Computed values

| Crystal | Space group | System | Theory | Remark | Result | observed |
|---|---|---|---|---|---|---|
| lonsdaleite silicon | - | (10-10)-plane biaxial strain: +1%, cell clamped out of plane | DFT (LDA) | doubtful: the gap is so narrow that the bands may be inverted | average electron effective mass 0.27 m0 | unstrained Si (phase not stated): electron mass 0.19 m_e (smallest effective mass) |
| GaLiSTe | P3m1 | - | SevenNet-l3i5 (machine-learned potential) | - | mean atomic volume 21.1 Å^3/atom | - |